Simulation summary

surface reaction CH2C(CH2)NH_ads → CH2C(CH2)N_ads + H_ads on NiSi(010) terminated by both Ni and Si atoms (axis convention b < a < c) by harmonic transition-state theory on RPBE//rev-vdW-DF2 -> log10 of the forward rate constant in s⁻¹ (200 °C) 2.1, log10 of the forward rate constant in s⁻¹ (300 °C) 4.0, log10 of the forward rate constant in s⁻¹ (400 °C) 5.3, log10 of the backward rate constant in s⁻¹ (300 °C, per site at unit coverages) 4.0
SiH(CH3)3* → Si(CH3)3* + H* on Ru(0001) precovered with 5.9 CH3/nm², surface cell area 1.02 nm² by harmonic transition-state theory on RPBE//rev-vdW-DF2 (remark: an adsorbed state may be short-lived; may be too fast, as any rise to the separated fragments isn't counted; the reactant is unbound in this method, so this means little) -> log10 of the forward rate constant in s⁻¹ (200 °C) 3.2, log10 of the forward rate constant in s⁻¹ (300 °C) 4.6, log10 of the forward rate constant in s⁻¹ (400 °C) 5.6
the reaction HCO* → CO* + H* on Al/Cu-terminated η2-CuAl(001) (axes b < c < a) by harmonic transition-state theory on optB88-vdW//rev-vdW-DF2 (remark: the same calculation in rev-vdW-DF2 missed its lab check on barriers) -> log10 of the forward rate constant in s⁻¹ (200 °C) 5.9, log10 of the forward rate constant in s⁻¹ (300 °C) 7.4, log10 of the forward rate constant in s⁻¹ (400 °C) 8.4, log10 of the backward rate constant in s⁻¹ (300 °C, per site at unit coverages) 11.2
the reaction CHCHCHCHCH* + O* → CHCHCCHCH* + OH* on Ir(100) by harmonic transition-state theory on optB88-vdW//rev-vdW-DF2 (remark: the same calculation in rev-vdW-DF2 missed its lab check on barriers; a lower path, on which other bonds change too, may exist) -> log10 of the forward rate constant in s⁻¹ (200 °C, per site at unit coverages) -2.2, log10 of the forward rate constant in s⁻¹ (300 °C, per site at unit coverages) 0.4, log10 of the forward rate constant in s⁻¹ (400 °C, per site at unit coverages) 2.3, log10 of the backward rate constant in s⁻¹ (300 °C, per site at unit coverages) -6.9
reaction MoH2(EtCp)2* → MoH(EtCp)2* + H* on Mo(110) precovered with 9.1 H per nm², surface cell area 1.75 nm² by harmonic transition-state theory on rev-vdW-DF2 (remark: this method missed its lab check on clean surfaces' barriers; an adsorbate's ring lies on the surface, and has nearly left its metal; may be too fast, as any rise to the separated fragments isn't counted) -> log10 of the forward rate constant in s⁻¹ (200 °C) 10.7, log10 of the forward rate constant in s⁻¹ (300 °C) 11.1, log10 of the forward rate constant in s⁻¹ (400 °C) 11.4
loss of one H atom from adsorbed CH2CH to the Rh(100) surface, leaving CH2C* and H* by harmonic transition-state theory on r2SCAN+rVV10//rev-vdW-DF2 (remark: the same calculation in rev-vdW-DF2 missed its lab check on barriers) -> log10 of the forward rate constant in s⁻¹ (200 °C) 9.7, log10 of the forward rate constant in s⁻¹ (300 °C) 10.4, log10 of the forward rate constant in s⁻¹ (400 °C) 10.8, log10 of the backward rate constant in s⁻¹ (300 °C, per site at unit coverages) 5.5
the reaction CH2C(O)CHC(CH2)O* + O* → CH2C(O)CHC(CH)O* + OH* on Pt(111) by harmonic transition-state theory on RPBE//rev-vdW-DF2 -> log10 of the forward rate constant in s⁻¹ (200 °C, per site at unit coverages) -2.9, log10 of the forward rate constant in s⁻¹ (300 °C, per site at unit coverages) -0.1, log10 of the forward rate constant in s⁻¹ (400 °C, per site at unit coverages) 1.9, log10 of the backward rate constant in s⁻¹ (300 °C, per site at unit coverages) -2.0
reaction SiCl2I2* → SiClI2* + Cl* on Si-terminated ZrSi2(021) (axes c < a < b) by harmonic transition-state theory on rev-vdW-DF2 (remark: this method missed its lab check on barriers; the path may rise further; only an estimate, as no saddle converged) -> log10 of the forward rate constant in s⁻¹ (200 °C) 10.2, log10 of the forward rate constant in s⁻¹ (300 °C) 10.5, log10 of the forward rate constant in s⁻¹ (400 °C) 10.7, log10 of the backward rate constant in s⁻¹ (300 °C, per site at unit coverages) -2.3, log10 of the reaction probability per collision from the gas (300 °C) -0.1
Si2Cl6* dissociation to 2 SiCl3* on NbSi2(10-12) (Si-terminated) with a preadsorbed CH3 coverage of 6.5 nm⁻², surface cell area 1.53 nm² by harmonic transition-state theory on RPBE//rev-vdW-DF2 (remark: the surface itself rearranges; the layer rearranges into a higher form than its reference, and a lower one may exist; may include a further rebuilding of the surface; may be too fast, as any rise to the separated fragments isn't counted; further bonds break past the saddle; the reactant is unbound in this method, so this means little) -> log10 of the forward rate constant in s⁻¹ (200 °C) -23.9, log10 of the forward rate constant in s⁻¹ (300 °C) -17.6, log10 of the forward rate constant in s⁻¹ (400 °C) -13.1
surface reaction SiH2I2(ad) → SiHI2(ad) + H(ad) on the Si termination of C54-TiSi2(111) in the presence of 15.4 preadsorbed F atoms per nm², surface cell area 1.36 nm² by harmonic transition-state theory on RPBE//rev-vdW-DF2 (remark: the surface itself rearranges; the layer rearranges into a lower form than its reference; the layer has a lower arrangement that the search missed; counts from the reactant's rearranged layer; the top may be too high, as its layer is in a higher form than the reactant's; may include a further rebuilding of the surface; the reactant is unbound in this method, so this means little) -> log10 of the forward rate constant in s⁻¹ (200 °C) -0.5, log10 of the forward rate constant in s⁻¹ (300 °C) 1.8, log10 of the forward rate constant in s⁻¹ (400 °C) 3.5
the reaction AlH3(N(CH3)3)* → AlH2(N(CH3)3)* + H* on Al/Ni-terminated NiAl(110) precovered with 3.7 (Cp) per nm², 1.64 nm² cell by harmonic transition-state theory on RPBE//rev-vdW-DF2 (remark: the layer rearranges into a higher form than its reference, and a lower one may exist; may be too fast, as any rise to the separated fragments isn't counted; the reactant is unbound in this method, so this means little) -> log10 of the forward rate constant in s⁻¹ (200 °C) 12.3, log10 of the forward rate constant in s⁻¹ (300 °C) 12.5, log10 of the forward rate constant in s⁻¹ (400 °C) 12.6
elementary step *SiI2CH3 → *SiICH3 + *I on tetragonal-phase MoSi2(110) with mixed Mo/Si termination by harmonic transition-state theory on r2SCAN+rVV10//rev-vdW-DF2 (remark: the same calculation in rev-vdW-DF2 missed its lab check on barriers; further bonds break past the saddle) -> log10 of the forward rate constant in s⁻¹ (200 °C) 11.1, log10 of the forward rate constant in s⁻¹ (300 °C) 11.4, log10 of the forward rate constant in s⁻¹ (400 °C) 11.6, log10 of the backward rate constant in s⁻¹ (300 °C, per site at unit coverages) 12.6
the reaction AlH(Me-amd)* → AlH* + Me-amd* on Al/Cu-terminated θ-CuAl2(101), Me-amd: N,N'-dimethylacetamidinate by harmonic transition-state theory on optB88-vdW//rev-vdW-DF2 (remark: the same calculation in rev-vdW-DF2 missed its lab check on barriers) -> log10 of the forward rate constant in s⁻¹ (200 °C) 2.5, log10 of the forward rate constant in s⁻¹ (300 °C) 4.1, log10 of the forward rate constant in s⁻¹ (400 °C) 5.1, log10 of the backward rate constant in s⁻¹ (300 °C, per site at unit coverages) 7.7
reaction Ru(chd)(CO)3* → Ru(CO)3* + chd* on Al-terminated RuAl(100) precovered with 1.2 chd per nm², 1.61 nm² cell, chd: 1,3-cyclohexadiene by harmonic transition-state theory on RPBE//rev-vdW-DF2 (remark: a lower path may have been missed; DFT didn't follow the whole path; may be too fast, as any rise to the separated fragments isn't counted; the reactant is unbound in this method, so this means little) -> log10 of the forward rate constant in s⁻¹ (200 °C) 6.8, log10 of the forward rate constant in s⁻¹ (300 °C) 8.0, log10 of the forward rate constant in s⁻¹ (400 °C) 8.8
AlHI2_ads → AlI2_ads + H_ads on aluminum-terminated Ni2Al3(10-11) by harmonic transition-state theory on optB88-vdW//rev-vdW-DF2 (remark: the same calculation in rev-vdW-DF2 missed its lab check on barriers) -> log10 of the forward rate constant in s⁻¹ (200 °C) 7.2, log10 of the forward rate constant in s⁻¹ (300 °C) 8.1, log10 of the forward rate constant in s⁻¹ (400 °C) 8.8, log10 of the backward rate constant in s⁻¹ (300 °C, per site at unit coverages) 9.6, log10 of the reaction probability per collision from the gas (300 °C) 0.0
the reaction CH3C(CH2)(CH3)NH2* → CH3C(CH)(CH3)NH2* + H* on Co(0001) by harmonic transition-state theory on r2SCAN+rVV10//rev-vdW-DF2 (remark: the same calculation in rev-vdW-DF2 missed its lab check on barriers) -> log10 of the forward rate constant in s⁻¹ (200 °C) 8.5, log10 of the forward rate constant in s⁻¹ (300 °C) 9.3, log10 of the forward rate constant in s⁻¹ (400 °C) 9.9, log10 of the backward rate constant in s⁻¹ (300 °C, per site at unit coverages) 7.1
reaction NiCp(NO)* → Ni(cyclo[CCHCHCHCH])(NO)* + H* on Si-terminated NiSi2(111) precovered with 5.2 I per nm², surface cell area 1.15 nm² by harmonic transition-state theory on optB88-vdW//rev-vdW-DF2 (remark: the same calculation in rev-vdW-DF2 missed its lab check on clean surfaces' barriers; an adsorbed state may be short-lived; may be too fast, as any rise to the separated fragments isn't counted) -> log10 of the forward rate constant in s⁻¹ (200 °C) 1.4, log10 of the forward rate constant in s⁻¹ (300 °C) 3.6, log10 of the forward rate constant in s⁻¹ (400 °C) 5.2
cleavage of AlH(CH3)* into Al(CH3)* + H* on a D0₂₃ ZrAl3(110) slab terminated by Al by harmonic transition-state theory on RPBE//rev-vdW-DF2 -> log10 of the forward rate constant in s⁻¹ (200 °C) 11.4, log10 of the forward rate constant in s⁻¹ (300 °C) 11.9, log10 of the forward rate constant in s⁻¹ (400 °C) 12.2, log10 of the backward rate constant in s⁻¹ (300 °C, per site at unit coverages) 11.8
reaction Hf(CH3O)(MeCp)2(CH3)(NH)* + H* → Hf(CH3O)(MeCp)2(NH)* + CH4* on Hf/N-terminated HfN(100) by harmonic transition-state theory on optB88-vdW//rev-vdW-DF2 (remark: the same calculation in rev-vdW-DF2 missed its lab check on barriers; a much lower path may exist) -> log10 of the forward rate constant in s⁻¹ (200 °C, per site at unit coverages) -12.0, log10 of the forward rate constant in s⁻¹ (300 °C, per site at unit coverages) -7.5, log10 of the forward rate constant in s⁻¹ (400 °C, per site at unit coverages) -4.4, log10 of the backward rate constant in s⁻¹ (300 °C, per site at unit coverages) -13.8